Computed values

In-Ga-Zn oxide (amorphous, 1:1:4 metal atomic ratio), metal with a share of the trapped electrons at interstitial H (charge -1; with two electrons trapped on metals) by HSE06 ΔSCF on r2SCAN geometries (remark: not checked against measurements; a learned potential made the glass; some sites may ionize in a larger cell; some sites aren't minima in HSE06; some sites include a lasting rearrangement of the glass; most sites are probably less stable than at charge +1) → 1-standard-deviation spread of the In 3d XPS chemical shift over the 16 sites at which that atom is indium 0.24 eV
In-Ga-Zn oxide (amorphous, 1:3:2 metal atomic ratio), metal with a share of the trapped electrons at interstitial H (charge -1; with two electrons trapped on metals) by r2SCAN ΔSCF (remark: not checked against measurements; a learned potential made the glass; some sites may ionize in a larger cell; some sites include a lasting rearrangement of the glass; most sites are probably less stable than at charge +1) → 1-standard-deviation spread of the In 3d XPS chemical shift over the 14 sites at which that atom is indium 0.24 eV
In-Ga-Zn oxide (amorphous, 2:1:2 metal atomic ratio), nearest metal to an H on metal at interstitial H (charge -1) by LAK ΔSCF on r2SCAN geometries (remark: not checked against measurements; a learned potential made the glass; some sites aren't minima in HSE06; some sites include a lasting rearrangement of the glass; most sites probably have a lower form) → 1-standard-deviation spread of the In 3d XPS chemical shift over the 4 sites at which that atom is indium 0.27 eV
In-Ga-Zn oxide (amorphous, 3:2:1 metal atomic ratio), nearest metal to an H on metal at an O vacancy holding one H (charge -1; with two electrons trapped on metals) by r2SCAN ΔSCF (remark: not checked against measurements; a learned potential made the glass; most sites may ionize in a larger cell; some sites include a lasting rearrangement of the glass; most sites are probably less stable than at charge +1) → 1-standard-deviation spread of the In 3d XPS chemical shift over the 4 sites at which that atom is indium 0.37 eV